Computed values

According to r2SCAN+rVV10, Ba2ThS4 (space group Pbam, #55) has an average QTAIM charge of Ba of 1.48 e, an average QTAIM charge of Th of 2.39 e and an average QTAIM charge of S of -1.34 e. According to r²SCAN, LaRh2As2 (space group P4/nmm, #129) has an average QTAIM charge of La of 1.60 e, an average QTAIM charge of Rh of -0.48 e and an average QTAIM charge of As of -0.32 e. According to r²SCAN, Nb6PtGe (space group Pm-3, #200) has an average QTAIM charge of Nb of 0.54 e, an average QTAIM charge of Pt of -2.05 e and an average QTAIM charge of Ge of -1.18 e. At the r²SCAN level, FePdPtZn (space group I-4m2) shows an average QTAIM charge of Fe of 0.82 e, an average QTAIM charge of Pd of -0.40 e, an average QTAIM charge of Pt of -0.92 e and an average QTAIM charge of Zn of 0.51 e. At the r²SCAN level, MgZnPdF6 (space group P-31c, #163) shows an average QTAIM charge of Mg of 1.79 e, an average QTAIM charge of Zn of 1.52 e, an average QTAIM charge of Pd of 1.37 e and an average QTAIM charge of F of -0.78 e. At the r²SCAN level, SrAu2Zn (space group R-3m, #166) shows an average QTAIM charge of Sr of 1.45 e, an average QTAIM charge of Au of -0.92 e and an average QTAIM charge of Zn of 0.38 e. At the r²SCAN level, KIn3O2F6 (space group P-3m1, #164) shows an average QTAIM charge of K of 0.92 e, an average QTAIM charge of In of 2.07 e, an average QTAIM charge of O of -1.22 e and an average QTAIM charge of F of -0.78 e. At the r²SCAN level, Ba2AgAu (space group Pmc21) shows an average QTAIM charge of Ba of 1.14 e, an average QTAIM charge of Ag of -0.97 e and an average QTAIM charge of Au of -1.31 e. According to r²SCAN, tetragonal BaNi2As2 has an average QTAIM charge of Ba of 1.31 e, an average QTAIM charge of Ni of 0.05 e and an average QTAIM charge of As of -0.70 e. At the r2SCAN+rVV10 level, NaTl3Cl6 (space group P21/c, #14) shows an average QTAIM charge of Na of 0.88 e, an average QTAIM charge of Tl of 0.99 e and an average QTAIM charge of Cl of -0.64 e. At the r²SCAN level, Gd4Si2O7Se3 (space group I41/amd, #141) shows an average QTAIM charge of Gd of 2.08 e, an average QTAIM charge of Si of 3.31 e, an average QTAIM charge of O of -1.60 e and an average QTAIM charge of Se of -1.24 e. At the r²SCAN level, Cu3Sn(PO4)4 (space group Pm, #6) shows an average QTAIM charge of Cu of 1.39 e, an average QTAIM charge of Sn of 2.70 e, an average QTAIM charge of P of 3.87 e and an average QTAIM charge of O of -1.40 e. According to r2SCAN+U, LaU2O7 (space group P21/m) has an average QTAIM charge of La of 2.17 e, an average QTAIM charge of U of 2.97 e and an average QTAIM charge of O of -1.16 e. According to r²SCAN, Nd5O4(TeO3)2Cl3 (space group C2/m, #12) has an average QTAIM charge of Nd of 2.23 e, an average QTAIM charge of Te of 2.36 e, an average QTAIM charge of Cl of -0.78 e and an average QTAIM charge of O of -1.35 e. At the r²SCAN level, SmNiGa2 (space group Cmmm) shows an average QTAIM charge of Sm of 1.55 e, an average QTAIM charge of Ni of -0.71 e and an average QTAIM charge of Ga of -0.42 e. According to r²SCAN, Nd2SiO5 (space group P21/c) has an average QTAIM charge of Nd of 2.25 e, an average QTAIM charge of Si of 3.30 e and an average QTAIM charge of O of -1.56 e. At the r²SCAN level, Ag4Au4Sn (space group I4/mmm, #139) shows an average QTAIM charge of Ag of 0.13 e, an average QTAIM charge of Au of -0.27 e and an average QTAIM charge of Sn of 0.57 e. At the r2SCAN+rVV10 level, HgAu2Te2 (space group C2/m) shows an average QTAIM charge of Hg of 0.19 e, an average QTAIM charge of Au of -0.23 e and an average QTAIM charge of Te of 0.14 e. At the r²SCAN level, ScNi3Ge2 (space group P63/mmc) shows an average QTAIM charge of Sc of 1.62 e, an average QTAIM charge of Ni of -0.28 e and an average QTAIM charge of Ge of -0.39 e. According to r²SCAN, CaY5Rh6 (space group Immm) has an average QTAIM charge of Ca of 1.28 e, an average QTAIM charge of Y of 1.61 e and an average QTAIM charge of Rh of -1.55 e. According to r2SCAN+rVV10, C10H11ClCuN4O (space group P-1, #2) has an average QTAIM charge of Cu of 1.10 e, an average QTAIM charge of C of 0.24 e, an average QTAIM charge of O of -0.75 e, an average QTAIM charge of N of -0.89 e, an average QTAIM charge of H of 0.13 e and an average QTAIM charge of Cl of -0.66 e. According to r²SCAN, CaTa6C3S6 (space group C2/m, #12) has an average QTAIM charge of Ca of 1.55 e, an average QTAIM charge of Ta of 1.89 e, an average QTAIM charge of C of -2.05 e and an average QTAIM charge of S of -1.12 e. According to r2SCAN+rVV10, BaGaAs (space group C2/m, #12) has an average QTAIM charge of Ba of 1.28 e, an average QTAIM charge of Ga of -0.04 e and an average QTAIM charge of As of -1.24 e. According to r2SCAN+U, CoBO3 (space group P-1, #2) has an average QTAIM charge of Co of 1.77 e, an average QTAIM charge of B of 2.43 e and an average QTAIM charge of O of -1.40 e. At the r²SCAN level, Mg15Cu (space group P-6m2, #187) shows an average QTAIM charge of Cu of -2.65 e. According to r2SCAN+rVV10, AgAu2PS4 (space group I222, #23) has an average QTAIM charge of Ag of 0.48 e, an average QTAIM charge of Au of 0.16 e, an average QTAIM charge of P of 1.28 e and an average QTAIM charge of S of -0.52 e. According to r²SCAN, LaSc2Ag2 (space group P4/mbm) has an average QTAIM charge of La of 0.77 e, an average QTAIM charge of Sc of 1.35 e and an average QTAIM charge of Ag of -1.74 e. At the r²SCAN level, γ′-Fe3PdN shows an average QTAIM charge of Fe of 0.78 e, an average QTAIM charge of Pd of -0.77 e and an average QTAIM charge of N of -1.56 e. At the r²SCAN level, ZrMn2Al5 (space group I4/mmm, #139) shows an average QTAIM charge of Zr of 0.81 e, an average QTAIM charge of Mn of -0.74 e and an average QTAIM charge of Al of 0.13 e. At the r2SCAN+rVV10 level, RuSb4 (space group C2/c, #15) shows an average QTAIM charge of Ru of -0.40 e and an average QTAIM charge of Sb of 0.10 e. According to r²SCAN, Sc2GaSi (space group P21/m, #11) has an average QTAIM charge of Sc of 1.49 e, an average QTAIM charge of Ga of -1.31 e and an average QTAIM charge of Si of -1.67 e. At the r²SCAN level, LaCuSi (space group P-6m2, #187) shows an average QTAIM charge of La of 1.53 e, an average QTAIM charge of Cu of -0.56 e and an average QTAIM charge of Si of -0.97 e.